crystal & system & method & remark & Ga 1s XPS binding energy shift (initial-state approximation) referenced to the mean of all Ga sites in the defect-free film [eV] & initial-state Ga 1s core-level shift (CLS) from the same atom's binding energy in the pristine structure [eV] \\
\hline
a-InGaZnO$_{4}$ cooled at a rate of 270 × 10¹² K/s & Ga atom (bonded to 4 O; 3.54 Å from the defect) at interstitial H (charge -1; as a hydroxyl; nearest metals Ga at 2.2 Å, Ga at 2.3 Å, Ga at 2.6 Å, Zn at 2.7 Å and Ga at 2.8 Å) & r²SCAN & not checked against measurements; a learned potential made the glass; metals trap two of the electrons, and in HSE06 such forms are almost never as stable as charge +1; includes a lasting rearrangement of the glass; without the cell's charged background, about 0.2 eV higher per unit of positive charge; with the core hole its sign may differ & 0.10 & 0.24 \\